crystal & system & theory & remark & lowest formation energy plus long-range migration barrier (charge +1) [eV] \\
\hline
interstitial H in amorphous In-Hf oxide (In:Hf = 5:1) & 155-atom sample no. 2, Fermi level at the conduction band minimum, against ½H2 & DD-PBE0 & a learned potential made the glass; the activation energy is too high, to judge by measurements on In-Ga-Zn oxides & 0.61 \\